{"formula": "TlCu3Se2", "sg": "C2/m", "xc": "DFT (r2SCAN)", "computed band gap [eV]": 0.28}
{"formula": "silver chromium tin selenide AgCrSnSe4", "sg": "Imma, orthorhombic", "xc": "hybrid DFT (HSE06)", "computed band gap [eV]": 0.64}
{"formula": "barium palladium niobium oxide Ba4Pd3NbO12", "sg": "R-3m, rhombohedral", "xc": "DFT (r2SCAN)", "computed band gap [eV]": 0.00}
{"formula": "titanium gold silicide TiAuSi2", "sg": "Cmcm, orthorhombic", "xc": "DFT (r2SCAN)", "computed band gap [eV]": 0.00}